{"compound": "Hf2 S8 Ti1 Zr1", "space_group": "#156", "system": "neutral S monovacancy (V_S) (site 8 of 8), 36-atom supercell", "method": "LDA", "highest spin magnetic moment among all atomic sites [Bohr magnetons]": 0.000}
{"compound": "Ba1 Cl1 N3 (010)", "space_group": "#11", "system": "slab thickness = 6.7 Å", "method": "HISS", "EA [eV]": 0.97}
{"compound": "Cl4 Cs2 O2 Pu1 (001)", "space_group": "#12", "system": "slab thickness = 5.9 Å", "method": "HSE06", "ionization potential (IP) [eV]": 7.65}
{"compound": "hexagonal WO3", "space_group": "#193", "system": "S substitutional on O (S_O) (next to 1 W), 1/18 substitution", "method": "HSE06", "remark": "doubtful: it includes the strain energy of another functional's geometry", "substitutional energy [eV]": 3.26}